Simulation summary

Q: What does r²SCAN+rVV10 give for a freestanding ZnO thin film with (0001) orientation and 10 cation layers derived from the wurtzite structure (P63mc) (2×2 lateral cell of 36 Å², positive face decorated with OH⁻ and negative face with H⁺, 2 per face per cell) (remark: the same calculation in HSE06 missed its lab check; sensitive to the arrangement of H; the k-mesh can miss a band edge)?
A: The depth of the bulk valence band maximum below the vacuum level of the positive polar face is 4.55 eV and the E_vac − E_VBM(bulk) at the negative polar surface is 4.61 eV.

Q: What does one-shot HSE06 on r²SCAN+rVV10 orbitals and geometries give for a slab model of the orthorhombic Pca21 HfO2 (100) surface (free-standing, 6 cation layers) (polar axis [001], bare (1×2) slab, 2 In on Hf sites and 1 oxygen vacancy per 51 Å², dopants in the topmost cation layer) (remark: not checked against measurements; the doped film is only metastable; the k-mesh can miss a band edge)?
A: The vacuum level on the side nearer the dopants minus the valence band edge energy is 8.30 eV, the ionization potential on the side away from the dopants is 8.44 eV, the electron affinity Eea of the film face nearer the dopant atoms is 4.26 eV, the depth of the conduction band minimum below the vacuum level of the far face is 4.40 eV and the calculated band gap Eg (counting any surface states) is 4.0 eV.

Q: What does one-shot HSE06 on r²SCAN+rVV10 orbitals and geometries give for a free-standing (10-10) film of 6 cation layers cut from wurtzite (P63mc) ZnO (2×1 cell, bare, doped with 1 In for Zn and 1 N for O per 34 Å² cell, dopants in the outermost cation layer) (remark: not checked against measurements; the k-mesh can miss a band edge)?
A: The vacuum level on the side nearer the dopants minus the valence band edge energy is 6.76 eV, the ionization potential on the side away from the dopants is 6.84 eV, the electron affinity Eea of the film face nearer the dopant atoms is 4.49 eV, the depth of the conduction band minimum below the vacuum level of the far face is 4.57 eV and the calculated band gap Eg (counting any surface states) is 2.3 eV.

Q: What does one-shot HSE06 on r²SCAN+rVV10 orbitals and geometries give for an unsupported 6-cation-layer ZrO2 (101) slab cleaved from the tetragonal P42/nmc phase (indexed on a 3.6 × 3.6 × 5.2 Å cell, with 2 H2O taken up on each face, doped with 1 Ti for Zr per 45 Å² cell, dopants in the second cation layer) (remark: not checked against measurements; sensitive to the arrangement of H; the k-mesh can miss a band edge)?
A: The vacuum level on the side nearer the dopants minus the valence band edge energy is 7.56 eV, the ionization potential on the side away from the dopants is 7.39 eV, the electron affinity Eea of the film face nearer the dopant atoms is 2.23 eV, the depth of the conduction band minimum below the vacuum level of the far face is 2.06 eV and the calculated band gap Eg (counting any surface states) is 5.3 eV.

Q: What does r²SCAN+rVV10 give for a free-standing (001) film of 6 cation layers cut from monoclinic (P21/c) Hf0.5Zr0.5O2 (Hf and Zr in alternate planes, 2×1 cell, bare, doped with 2 Dy for Hf and 1 O vacancy per 53 Å² cell, dopants in the outermost cation layer at the face with the lower vacuum level before doping) (remark: not checked against measurements; the k-mesh can miss a band edge; 4f levels left out)?
A: The IE on the side of the slab with the higher vacuum level before doping is 7.82 eV, the surface ionization energy, face with the lower undoped-film vacuum level is 6.70 eV, the electron affinity at the face with the higher pre-doping vacuum level is 3.76 eV, the EA on the side with the lower vacuum level before dopant incorporation is 2.63 eV and the calculated band gap Eg (counting any surface states) is 4.1 eV.

Q: What does one-shot HSE06 on r²SCAN+rVV10 orbitals and geometries give for a freestanding (-111)-oriented monoclinic ZrO2 (P21/c) thin film with a thickness of 6 cation layers (bare, doped with 1 Ta for Zr and 1 N for O per 44 Å² cell, dopants in the middle layers) (remark: not checked against measurements; the k-mesh can miss a band edge)?
A: The higher of the two faces' vacuum levels minus the valence band edge energy is 7.45 eV, the E_vac − E_VBM at the surface with the lower E_vac is 7.33 eV, the χ (face with higher E_vac) is 2.67 eV, the electron affinity relative to the lower of the film's two vacuum levels is 2.54 eV and the calculated band gap Eg (counting any surface states) is 4.8 eV.

Q: What does r²SCAN+rVV10 give for a free-standing (-101) film of 8 cation layers cut from monoclinic (P21/c) HfO2 (with 4 H2O taken up on each face per 35 Å² cell) (remark: the same calculation in HSE06 missed its lab check; some molecules are loosely bound and turn easily; sensitive to the arrangement of H; the k-mesh can miss a band edge)?
A: The E_vac − E_VBM(bulk) averaged over both surfaces is 6.95 eV.

Q: What does one-shot HSE06 on r²SCAN+rVV10 orbitals and geometries give for a substrate-free ultrathin film of anatase-type TiO2 (parent space group I41/amd, (101) orientation, 6 cation layers) (2×1 lateral cell (39 Å²), no adsorbates, 1 substitutional Y at Ti sites and 1 H_i, dopants in the film centre) (remark: not checked against measurements; the k-mesh can miss a band edge)?
A: The higher of the two faces' vacuum levels minus the valence band edge energy is 8.37 eV and the E_vac − E_VBM at the surface with the lower E_vac is 8.24 eV.

Q: What does one-shot HSE06 on r²SCAN+rVV10 orbitals and geometries give for a slab model of the orthorhombic Pca21 Hf0.5Zr0.5O2 (100) surface (free-standing, 6 cation layers) (polarization parallel to c, Hf–Zr alternating plane stacking, 1 by 2 cell, uncovered surfaces, 2 Lu for Hf with 1 O vacancy per 51 Å² of cell area, dopants mid-slab) (remark: not checked against measurements; the k-mesh can miss a band edge; 4f levels left out)?
A: The IE on the side of the slab with the higher vacuum level before doping is 8.23 eV, the surface ionization energy, face with the lower undoped-film vacuum level is 8.42 eV, the electron affinity at the face with the higher pre-doping vacuum level is 2.95 eV, the EA on the side with the lower vacuum level before dopant incorporation is 3.14 eV and the calculated band gap Eg (counting any surface states) is 5.3 eV.

Task: estimate the r²SCAN+rVV10 result for a freestanding (111)-oriented monoclinic Hf0.5Zr0.5O2 (P21/c) thin film with a thickness of 6 cation layers (Hf and Zr in alternate planes, bare, doped with 2 N for O and 1 O vacancy per 49 Å² cell, dopants in the outermost cation layer) (remark: not checked against measurements; the k-mesh can miss a band edge).
Answer: vacuum level on the side nearer the dopants minus the valence band edge energy 6.07 eV, ionization potential on the side away from the dopants 6.86 eV, electron affinity Eea of the film face nearer the dopant atoms 2.34 eV, depth of the conduction band minimum below the vacuum level of the far face 3.13 eV and calculated band gap Eg (counting any surface states) 3.7 eV

Q: What does r²SCAN+rVV10 give for an unsupported 5-cation-layer ZrO2 (101) slab cleaved from the centrosymmetric orthorhombic Pbcn phase (hkl relative to a 5.0 Å × 5.6 Å × 5.2 Å cell, unpassivated) (remark: not checked against measurements; the Pbcn crystal isn't quite a minimum; it may have no barrier to the lower form; only metastable; the k-mesh can miss a band edge)?
A: The higher of the two faces' vacuum levels minus the valence band edge energy is 6.19 eV and the χ (face with higher E_vac) is 2.54 eV.

Q: What does one-shot HSE06 on r²SCAN+rVV10 orbitals and geometries give for a freestanding (111)-oriented monoclinic Hf0.5Zr0.5O2 (P21/c) thin film with a thickness of 6 cation layers (Hf and Zr in alternate planes, bare, doped with 1 La for Hf and 1 interstitial H per 49 Å² cell, dopants in the middle layers) (remark: not checked against measurements; the k-mesh can miss a band edge)?
A: The higher of the two faces' vacuum levels minus the valence band edge energy is 7.87 eV, the E_vac − E_VBM at the surface with the lower E_vac is 7.83 eV, the χ (face with higher E_vac) is 2.49 eV, the electron affinity relative to the lower of the film's two vacuum levels is 2.45 eV and the calculated band gap Eg (counting any surface states) is 5.4 eV.

Task: estimate the r²SCAN+rVV10 result for a free-standing (0001) La2O3 slab (hexagonal, P-3m1) comprising 6 cation layers (indices w.r.t. 3.9×3.9×6.1 Å cell, 2×2 in-plane repeat, clean) (remark: not checked against measurements; the k-mesh can miss a band edge).
Answer: ionisation energy (mean of both faces) 5.73 eV, electron affinity referenced to the mean vacuum level of the two surfaces 1.34 eV and calculated band gap Eg (counting any surface states) 4.4 eV